{"formula": "MgZn3O4", "sg": "P3m1", "case": "+1.6% biaxial strain in the (0001) plane", "xc": "GLLB-SC", "harmonic mean of the directional hole effective masses [m0]": 0.932}